compound, space group, system, functional, density of states N(E) averaged over approximately E_F ± 0.2 eV [states/eV per atom]
Mo1 Si4 W1, Cmmm, "(010) slab, t_film = 11.7 Å", PBEsol, 0.399